Calculated properties

Task: estimate the DFT-PBEsol result for the band of the O-H stretch of OH bonded to Hf and Si (one mode per cell) at the reacting site after the step O-Hf(OMe)3* → O-HfH(OMe)2* + H2C=O (earlier: Hf(OMe)4 monomer binds at O-H and loses OMe as MeOH) on alpha-cristobalite SiO₂ (101) surface carrying 4.9 × 10¹⁴ single silanols/cm² (slab model with a cell area of 1.6 nm²) (remark: not checked against measurements; another conformer than in r2SCAN+rVV10; the product may have lower forms).
Answer: infrared intensity (per cell, field normal to the surface) 11 km/mol